DFT results

HSE06 predicts that LuYF6 (space group P-6) has a net moment of 0.00 μB per atom.
r2SCAN gives BaPtBiF (space group P4/nmm) a density of 9.60 g/cm³, an energy above competing phases of 94 meV/atom, a cohesive energy of 4.63 eV/atom and a states at Fermi level of 0.38 per eV per atom.
r2SCAN predicts that SmFe2Co3 (space group P6/mmm) has a density of 8.41 g/cm³, an energy above competing phases of 60 meV/atom and a states at Fermi level of 0.45 per eV per atom.
PBEsol+DMFT at 600 K with a fixed double counting gives Ni2CoSe3 (space group P63/mcm) (double counting: fixed, kelvin: 600) a magnetic ions' share of the states at the poorer edge of the gap by DMFT, taken as 0 if there is no gap or a wide band sets it of 0.0 %.
r2SCAN gives PdAu2Ga6 (space group P-3m1) a density of 9.21 g/cm³, an energy above competing phases of 4 meV/atom, a cohesive energy of 3.41 eV/atom and a states at Fermi level of 0.31 per eV per atom.
HSE06 gives Zn3Sn2ON4 (space group Cc) a calculated band gap of 1.26 eV.
r2SCAN+rVV10 predicts that CsMnTe2 (space group I-4m2) has a largest atomic moment of 4.14 μB, a magnetisation of 0.32 T, a size of the spin polarisation at Fermi level of 100 % and a lead of parallel spins over the best other order of 22 meV per magnetic atom.
r2SCAN predicts that ThMnSi (space group P4/nmm) has a volume of 20.8 Å³ per atom.
r2SCAN+rVV10 predicts that CaGa2Sb2O7 (space group R32) has a density of 4.75 g/cm³, an energy above competing phases of 80 meV/atom and a cohesive energy of 4.85 eV/atom.
optB86b-vdW predicts that Na2AgBr3 (space group P-3m1) has an energy of formation of -1.18 eV per atom.
HSE06 gives LuMg2TaO6 (space group R3) a calculated least direct gap of 6.30 eV, a density of 7.25 g/cm³ and an energy above competing phases of 35 meV/atom.
r2SCAN gives FeBe3 (space group Pm-3m) a density of 4.03 g/cm³, a cohesive energy of 4.18 eV/atom and a states at Fermi level of 0.191 per eV per atom.
r2SCAN predicts that EuIr2GeAs (space group I4mm) has an energy of formation of -0.73 eV per atom.
r2SCAN gives KB3O5 (space group Cc) a density of 2.05 g/cm³, an energy above competing phases of 14 meV/atom and a cohesive energy of 6.31 eV/atom.
r2SCAN predicts that Gd2MgGeO6 (space group P21/c) has a net moment of 0.00 μB per atom.
r2SCAN+D4 gives alpha-ZrNI an energy of formation of -1.68 eV per atom.